Within DFT-LDA, Sc2Sr2O5 (space group P4/mmm, #123) (uniaxially strained by -2% along [100]) (remark: doubtful) is found to have a harmonic mean of the directional hole effective masses of 1.163 m₀. Rb3NbO4 (space group I-42m) (+3% biaxial strain in the (100) plane) was studied in HSE (remark: doubtful), where its harmonic mean of the directional hole effective masses equals 3.886 m₀. MgCd2Zn3S6 (space group P3m1) (-1% biaxial strain in the (11-20) plane) was studied in r²SCAN, where its harmonic mean of the directional hole effective masses equals 0.635 m₀, its strain energy equals 1.783 meV per atom and its average in-plane stress (σxx + σyy)/2 (tensile > 0) equals -1.148 GPa. Within GGA-PBEsol, YbLaSe2S (space group Cmc21, #36) (uniaxially strained by +1.5% along [010]) (remark: 4f levels left out) is found to have a harmonic mean of the directional hole effective masses of 0.482 m₀, a strain energy of 0.906 meV per atom and a uniaxial stress σ (positive in tension) of 0.818 GPa. Cu2KRbC4 (space group P-4m2, #115) (external pressure of 6 GPa) was studied in GGA-PBEsol, where its harmonic mean of the directional hole effective masses equals 2.444 m₀. 2H-BaNiO3 (space group P63/mmc) (-2% biaxial strain in the (0001) plane) was studied in GGA-PBEsol, where its harmonic mean of the directional hole effective masses equals 1.754 m₀ and its average in-plane stress (σxx + σyy)/2 (tensile > 0) equals -4.987 GPa. Within r²SCAN, TaNa2CsSe3O (space group Cm, #8) (external pressure of 3 GPa) (remark: doubtful) is found to have a harmonic mean of the directional hole effective masses of 1.142 m₀. Ge6SnSi3C6 (space group Pm, #6) (biaxially strained by +2% in the (001) plane, cell otherwise fixed) was studied in r²SCAN, where its harmonic mean of the directional hole effective masses equals 0.400 m₀ and its average in-plane stress (σxx + σyy)/2 (tensile > 0) equals 6.988 GPa. Within r²SCAN, Sn4GeTe5 (space group I4) (+3% biaxial strain in the (001) plane) is found to have a harmonic mean of the directional hole effective masses of 0.152 m₀, a strain energy of 19.29 meV per atom and an average in-plane stress (σxx + σyy)/2 (tensile > 0) of 3.034 GPa. KTaO3 (space group Pm-3m) was studied in LMBJ (remark: doubtful), where its harmonic mean of the directional hole effective masses equals 1.836 m₀. HgPbCs2Cl6 (space group Fm-3m, #225) was studied in TASK, where its harmonic mean of the directional hole effective masses equals 0.503 m₀. Within GGA-PBEsol, VYO4 (space group I41/amd, #141) is found to have a harmonic mean of the directional hole effective masses of 4.149 m₀. SnCaO3 (space group R-3, #148) (biaxially strained by -4.5% in the (0001) plane, cell otherwise fixed) was studied in GGA-PBEsol (remark: doubtful), where its harmonic mean of the directional hole effective masses equals 2.342 m₀. SnCsSb (space group P63mc, #186) was studied in optPBE-vdW, where its harmonic mean of the directional hole effective masses equals 0.233 m₀, its Hill shear modulus equals 11.99 GPa, its Young's modulus (Voigt–Reuss–Hill average) equals 30.09 GPa, its elastic stiffness coefficient c11 equals 35.62 GPa and its elastic stiffness coefficient c12 equals 14.37 GPa. Within WC, ordered In0.5Al0.5Sb (space group P3m1, #156) is found to have a harmonic mean of the directional hole effective masses of 0.072 m₀. Mg2SrSb2O8 (space group P-3, #147) was studied in AM05 (remark: doubtful), where its harmonic mean of the directional hole effective masses equals 7.023 m₀. Within GGA-PBEsol, HgLi2SiSe3Te (space group Cc, #9) is found to have a harmonic mean of the directional hole effective masses of 0.586 m₀ and a total-energy difference E − E(ordered Cm) of -1.381 meV per atom. Within TASK, Al2LuYO6 (space group P-3m1, #164) is found to have a harmonic mean of the directional hole effective masses of 1.312 m₀. C7H11NO5 (space group P-1, #2) (uniaxially strained by -1% along [010]) was studied in r2SCAN+D3(BJ) (remark: doubtful), where its harmonic mean of the directional hole effective masses equals 6.033 m₀. I2Br (space group C2, #5) (uniaxially strained by +1% along [100]) was studied in rev-vdW-DF2, where its harmonic mean of the directional hole effective masses equals 0.792 m₀, its strain energy equals 0.042 meV per atom and its uniaxial stress σ (positive in tension) equals 0.089 GPa. Sr3As2O8 (space group R-3m) was studied in mBJ, where its harmonic mean of the directional hole effective masses equals 2.954 m₀. Sn3As4 (space group P-43m, #215) (external pressure of 2 GPa) was studied in GGA-PBEsol, where its harmonic mean of the directional hole effective masses equals 0.326 m₀. Within optB86b-vdW, SiN2 (space group Pa-3, #205) (biaxially strained by +2.4% in the (001) plane) (remark: doubtful) is found to have a harmonic mean of the directional hole effective masses of 0.725 m₀. C11H12FIN4O3 (space group P1, #1) was studied in r2SCAN+rVV10, where its harmonic mean of the directional hole effective masses equals 2.443 m₀.